First-principles data

Task: estimate the r2SCAN+rVV10 result for P4/nmm ZrSiSe(001) on R-3m PdCoO2(01-15).
Answer: work of interfacial separation 1.48 J/m2, minimum distance across the interface d$_{min}$ 2.34 Å and contact potential difference V$_{CPD}$ 0.64 eV

Q: What does r2SCAN+rVV10 give for Cs$_2$HgO$_2$(001) [I4/mmm] grown on CdSe(10$\bar{1}$0) [P6$_3$mc]?
A: The work of interfacial separation is 0.36 J/m2, the minimum distance across the interface d$_{min}$ is 2.14 Å and the interface dipole is -2.07 eV.